Formula	Symmetry	Theory	Density [g/cm³]	Energy above competing phases [meV/atom]	Cohesive energy [eV/atom]
MnSnS$_2$ (manganese tin sulfide)	P4/nmm, tetragonal	r²SCAN	3.57	94	3.81